DFT results

CaClI (space group C2/m, #12), P = 1.5 GPa by r2SCAN+D3(BJ) (remark: without LO-TO splitting) => highest zone-center phonon frequency 256 cm-1
AlPd2 (space group I4/mmm), on the lattice of AlAu2 by EAM (force field) (remark: without LO-TO splitting) => highest zone-center phonon frequency 225 cm-1